First-principles data

PBEsol on HSE06 geometries run on ZrSiO4 [I41/amd], vacancy of O next to interstitial H, charge -2, spin 1/2, about C1 symmetry, nucleus: Zr with 1 H at 1.87 Å and 6 O at 2.23 to 2.66 Å, with the most spin (remark: hardly checked against measurements for such a metal; much of the isotropic part may be the PAW potential's error; the isotropic part is numerically unsure by about 3 MHz; the orbital term is left out, and may be large; the isotropic part lacks core polarization) finished: ⁹¹Zr Fermi contact term A_iso = 49.1 MHz
r²SCAN on HSE06 geometries run on baddeleyite (zirconia), Sc_Zr-V_O pair, charge 0, spin 1/2, on the O site with 3 Zr at a mean 2.09 Å, about C1 symmetry, nucleus: Zr with 6 O at 2.04 to 2.26 Å, 3.45 Å from the atom with the most spin (remark: hardly checked against measurements for such a metal; much of the isotropic part may be the PAW potential's error; the isotropic part is numerically unsure by about 3 MHz; the orbital term is left out, and may be large; the isotropic part lacks core polarization; in a test radical the isotropic part was over 25% off the all-electron value) finished: ⁹¹Zr Fermi contact term A_iso = -39.7 MHz
HSE06 run on alpha-Al2O3 [R-3c], Mg on Al's site next to Zr on Al's site, charge -1, spin 1/2, about C1 symmetry, nucleus: Zr with 6 O at 1.97 to 2.21 Å, part of the defect and with the most spin (remark: hardly checked against measurements for such a metal; much of the isotropic part may be the PAW potential's error; the isotropic part is numerically unsure by about 3 MHz; the orbital term is left out, and may be large; the isotropic part lacks core polarization) finished: ⁹¹Zr Fermi contact term A_iso = 139 MHz
r²SCAN on HSE06 geometries run on HfZrO4 [Pc], Al on Hf's site next to F on O's site, polar orthorhombic phase, Hf and Zr in alternate (001) planes, charge -1, spin 1/2, on the O site with 2 Hf and 1 Zr at a mean 2.11 Å, about C1 symmetry, nucleus: Zr with 7 O at 2.04 to 2.30 Å, 3.55 Å from the atom with the most spin (remark: hardly checked against measurements for such a metal; much of the isotropic part may be the PAW potential's error; the isotropic part is numerically unsure by about 3 MHz; the orbital term is left out, and may be large; the isotropic part lacks core polarization; in a test radical the isotropic part was over 25% off the all-electron value) finished: ⁹¹Zr Fermi contact term A_iso = -7.02 MHz
HSE06 run on hafnium oxide [Pca2_1], F_O-Zr_Hf pair, charge 0, spin 1/2, on the O site with 3 Hf at a mean 2.10 Å, about C1 symmetry, nucleus: Zr with 6 O at 2.10 to 2.38 Å and 1 F at 2.21 Å, part of the defect and with the most spin (remark: hardly checked against measurements for such a metal; much of the isotropic part may be the PAW potential's error; the isotropic part is numerically unsure by about 3 MHz; the electron may be partly the host's own; the orbital term is left out, and may be large; the isotropic part lacks core polarization) finished: ⁹¹Zr Fermi contact term A_iso = 94.7 MHz
HSE06 run on 2H-aluminum nitride, C_N-Zr_Al pair, charge -1, spin 1/2, about Cs symmetry, nucleus: Zr with 4 N at 2.09 to 2.78 Å and 1 C at 2.14 Å, part of the defect and with the most spin (remark: hardly checked against measurements for such a metal; much of the isotropic part may be the PAW potential's error; the isotropic part is numerically unsure by about 3 MHz; the orbital term is left out, and may be large; the isotropic part lacks core polarization) finished: ⁹¹Zr Fermi contact term A_iso = 54.9 MHz
PBEsol on HSE06 geometries run on β-gallium oxide [C2/m], Li_Ga-Zr_Ga pair, charge 0, spin 1/2, on the Ga site with 4 O at a mean 1.84 Å and the Ga site with 6 O at a mean 2.00 Å, about C1 symmetry, nucleus: Zr with 6 O at 1.92 to 2.29 Å, part of the defect, 4.48 Å from the atom with the most spin (remark: the isotropic part is numerically unsure by about 3 MHz; the isotropic part lacks core polarization) finished: ⁹¹Zr Fermi contact term A_iso = -0.36 MHz
PBEsol on HSE06 geometries run on bixbyite yttrium oxide, Zr_Y-O_i pair, charge 0, spin 1/2, on the Y site with 6 O at a mean 2.28 Å, about C1 symmetry, nucleus: Zr with 7 O at 2.12 to 2.25 Å, part of the defect, 2.12 Å from the atom with the most spin (remark: this charge is never the stable one; the isotropic part is numerically unsure by about 3 MHz; the isotropic part lacks core polarization) finished: ⁹¹Zr Fermi contact term A_iso = 11.7 MHz